Compound  Symmetry  Method  Result
BaCN2  R-3c  r2SCAN  average atomic basin volume of barium from Bader analysis 26.6 Å^3; average atomic basin volume of carbon from Bader analysis 7.5 Å^3; average atomic basin volume of nitrogen from Bader analysis 20.2 Å^3
In2TeCl  Pmmn  r2SCAN+rVV10  average QTAIM charge of In 0.73 e; average QTAIM charge of Te -0.69 e; average QTAIM charge of Cl -0.77 e
RbBr6Cl  P1  r2SCAN+rVV10 shifted to the HSE06 gap  calculated offset of the absorption onset above the band gap 0.04 eV; E_onset (direct absorption, α = 10/μm) 3.19 eV; direct-transition absorption coefficient α(589 nm) 0.00 per μm; photovoltaic efficiency limit of a 0.5 μm film from direct optical transitions 3.9 %
Ta2Rb3AsS11  Cc  r2SCAN+rVV10  C11 47.3 GPa; C12 12.4 GPa; C13 17.1 GPa; C22 27.2 GPa; C23 12.1 GPa; C33 34.7 GPa
Ca4N2ClF  R-3m  r2SCAN  principal EFG component Vzz at the N site 1.33 ×10²¹ V/m²; EFG asymmetry parameter η at the N site 0.00; N quadrupolar coupling magnitude 0.656 MHz; highest nuclear quadrupole resonance frequency of nitrogen 0.492 MHz; principal EFG component Vzz at the Cl site 3.27 ×10²¹ V/m²; EFG asymmetry parameter η at the Cl site 0.00
Zn7Ni5Y  Imm2  r2SCAN  g(EF) 0.45 per eV per atom
MoRb2O2F4  Cmc2_1  r2SCAN  principal EFG component Vzz at the Mo site 12.6 ×10²¹ V/m²; EFG asymmetry parameter η at the Mo site 0.71; Mo quadrupolar coupling magnitude 6.73 MHz; highest nuclear quadrupole resonance frequency of molybdenum 1.87 MHz; principal EFG component Vzz at the O site 5.77 ×10²¹ V/m²; EFG asymmetry parameter η at the O site 0.30
Ni2Zn13  P-1  r2SCAN  N_3d(EF) of Ni in states/(eV·Ni atom) 0.40; N_3d(EF) of Zn in states/(eV·Zn atom) 0.006